Computed values

- (0001)-oriented rhombohedral Bi surface (R-3m), d_slab = 7.8 Å: LDA electronic density of states near the Fermi level (within about 0.2 eV) 0.146 states/eV per atom
- (100)-oriented BaPtSi₃ surface (I4mm), d_slab = 4.4 Å: GGA-PBEsol (remark: doubtful) electronic density of states near the Fermi level (within about 0.2 eV) 0.570 states/eV per atom